DFT results

[r2SCAN] cadmium hafnium oxide (Cd₃Hf₅O₁₃) (space group R3̄, No. 148): formation energy = -2.97 eV atom⁻¹
[r2SCAN+U] LiMg7GeV15O32 (space group Cm): formation energy = -2.63 eV atom⁻¹
[r2SCAN] palladium copper antimonide (Pd₂CuSb) (space group Fm3̄m, No. 225): formation energy = -0.28 eV atom⁻¹
[r2SCAN] intermetallic Ti₄Co₂Au₂Zn (space group I4/mmm, No. 139): formation energy = -0.35 eV atom⁻¹
[r2SCAN] Sc₂Hf₂C₃N (space group R3̄m, No. 166): formation energy = -1.17 eV atom⁻¹
[r2SCAN] Sr3Si2C12 (space group P-6m2): formation energy = -0.15 eV atom⁻¹
[r2SCAN] TaSi₂ (tantalum disilicide) (space group I4/mmm, No. 139): formation energy = -0.38 eV atom⁻¹; vs measured: TaSi2 (P6222): formation enthalpy -28.466 kcal/mol (298 K)
[r2SCAN+rVV10] intermetallic CsTi₃Pb₂Bi₃ (space group P3̄m1, No. 164): formation energy = -0.30 eV atom⁻¹
[r2SCAN] scandium titanium nitride (Sc₆Ti₇N₁₂) (space group R3̄, No. 148): formation energy = -1.99 eV atom⁻¹
[r2SCAN+rVV10] Li₈PbHg₄Sn₃Te₁₆ (space group P4̄m2, No. 115), ISPIN = 1: formation energy = -0.53 eV atom⁻¹
[r2SCAN] lead gallium niobium oxide (Pb₂GaNbO₆) (space group R3, No. 146): formation energy = -2.05 eV atom⁻¹
[r2SCAN] lutetium yttrium germanide (Lu₃Y₂Ge₃) (space group P6₃/mcm, No. 193): formation energy = -0.87 eV atom⁻¹
[BEEF-vdW] chromium manganese silicide (CrMnSi₂) (space group P2₁, No. 4): formation energy = -0.35 eV atom⁻¹
[r2SCAN+rVV10] Rb15LiAg8Tb8Cl48 (space group R3m), no spin: formation energy = -2.15 eV atom⁻¹
[r2SCAN] scandium magnesium silicide (Sc₃Mg₁₂Si) (space group P2₁/m, No. 11): formation energy = -0.09 eV atom⁻¹
[PBEsol] Sc₂ON (space group I4₁/amd, No. 141): formation energy = -2.67 eV atom⁻¹
[r2SCAN+rVV10] Ti3Ge7TcSiF32 (space group Cm): formation energy = -2.79 eV atom⁻¹
[r2SCAN+rVV10] Ca3Pb3Bi6Te16 (space group R-3m): formation energy = -0.60 eV atom⁻¹
[r2SCAN] ScZrFe2RuAl (space group Cmc21): formation energy = -0.43 eV atom⁻¹
[r2SCAN+rVV10] GdSb₁₂As₁₀PTe₃₆ (space group Cm, No. 8): formation energy = -0.11 eV atom⁻¹
[r2SCAN] intermetallic ReOsPt₂Ag₂ (space group P2/m, No. 10): formation energy = -0.07 eV atom⁻¹
[r2SCAN] CoNiSi2 (space group R3): formation energy = -0.45 eV atom⁻¹
[r2SCAN] palladium boride (Pd₄B) (space group C2/c, No. 15): formation energy = -0.25 eV atom⁻¹
[r2SCAN] Sc3ZrC2 (space group R-3m): formation energy = -0.60 eV atom⁻¹